Computed values

W₄Ir₃RhCo₂ (space group C2) (lattice fixed to that of Ru₄Ir₃RhCo₂) was studied in DFT-r2SCAN, where its density of electronic states g(E) within roughly 0.2 eV on either side of the Fermi level equals 0.721 states/eV per atom.